Simulation summary

Crystal; Case; Functional; Remark; Core-level C 1s binding-energy shift (relative to C bonded to 2 H and 2 C in gaseous Si(nPr)(OMe)3) [eV]
am-SiO2 with a surface OH concentration of 4.1 per nm²; "C atom (in C5H13O2Si; bonded to 2 H and 2 C) of the adsorbed product of the step O-H* + Si(nPr)(OMe)3 → O-Si(nPr)(OMe)2* + MeOH, surface coverage 0.69 nm⁻²"; PBEsol ΔSCF on r²SCAN+rVV10 geometries; "not checked against measurements; one small patch, and a learned potential made the glass; the surface is metastable, as it has a lower form; the product may have lower forms"; 0.23